Computed values

[r²SCAN] Pd2Al (space group Pnma, #62), DFT-r2SCAN optimised structure, b_0 < a_0 < c_0: mean Fermi velocity v_F = 6.62 ×10⁵ m/s
[HSE06 on r2SCAN geometries] amorphous InGaZnO4 (cooled at 3 K/ps), O atom (bonded to 2 In, 1 Ga and 1 Zn; to 1 In, 1 Ga and 1 Zn without the defect; 3.56 Å from the defect) at interstitial H (charge +1; as a hydroxyl; nearest metals Zn at 2.5 Å, Zn at 2.6 Å, In at 2.7 Å, Zn at 2.9 Å and Zn at 3.0 Å) (remark: such values missed their lab check; a learned potential made the glass): ¹⁷O NMR quadrupolar coupling parameter C_Q = 1.98 MHz
[LAK on r2SCAN geometries] amorphous In-Ga-Zn-O (In:Ga:Zn = 10:1:1), O atom (bonded to 4 In; 3.39 Å from the defect) at interstitial H (charge -1; as a hydroxyl; nearest metals In at 2.6 Å, In at 2.7 Å, In at 2.7 Å, In at 2.8 Å and In at 2.9 Å) (remark: such values missed their lab check; a learned potential made the glass; it may ionize in a larger cell; metals trap two of the electrons, and in HSE06 such forms are almost never as stable as charge +1): ¹⁷O NMR quadrupolar coupling parameter C_Q = 2.76 MHz
[r2SCAN+rVV10] amorphous SiO2 (4.1 OH/nm²), etch step (*O)2SiF2 + HF(g) + HF(g) → (*O)SiF3 + *OH + HF(g) (HF breaking the Si-O back bond, with a second HF as the proton's relay), 1.45 nm² cell, Si site starting with 1.58 and 1.58 Å bonds to F and 1.59 and 1.61 Å bonds to O (remark: one patch of a glass that a learned potential made; one site of one small amorphous model; the reference surface relaxed to a lower form; the surface is metastable, as it has a lower form): new Si–F bond length in the product = 1.58 Å, new O–H bond length in the product = 0.96 Å
[ωB97X-D3(BJ)] gaseous [(LiI)2]⁺, doublet, rearranged, cation of: lithium iodide dimer: harmonic wavenumber of normal mode 1 of 6 in order of increasing frequency = 91 1/cm, harmonic wavenumber of normal mode 2 of 6 in order of increasing frequency = 127 1/cm, harmonic wavenumber of normal mode 3 of 6 in order of increasing frequency = 261 1/cm, harmonic wavenumber of normal mode 4 of 6 in order of increasing frequency = 282 1/cm, harmonic wavenumber of normal mode 5 of 6 in order of increasing frequency = 372 1/cm, harmonic wavenumber of normal mode 6 of 6 in order of increasing frequency = 385 1/cm
[PBE0-D3(BJ)//ωB97X-D3(BJ)] gas-phase dissociation SiMe(OMe) → Si(OMe) + CH3 (remark: not checked against measurements): dissociation energy at 0 K = 3.06 eV
[harmonic transition-state theory on optB88-vdW//rev-vdW-DF2] the reaction CH* → C* + H* on Si-terminated TaSi2(10-12) (remark: the same calculation in rev-vdW-DF2 missed its lab check on barriers; the surface itself rearranges): lg(k_fwd/s⁻¹) at 200 °C = -1.2, lg(k_fwd/s⁻¹) at 300 °C = 1.3, lg(k_fwd/s⁻¹) at 400 °C = 3.1, log10 k_b (s⁻¹ per site, unit coverages) at 300 °C = 7.3
[r2SCAN on r2SCAN+rVV10 geometries] adsorbate-free Ru(0001), surface Ru atom (bonded to 9 Ru, and to N of the adsorbate; 0.1 Å above the adsorbate-free surface's top heavy atom) beside intact adsorbed trimethyl(pyrrolidino)silane, surface concentration Γ = 0.99 nm⁻²: Q_Bader of Ru (ground state) = 0.07 e, net Bader charge of the core-ionized ruthenium atom, core-hole charge included = -0.20 e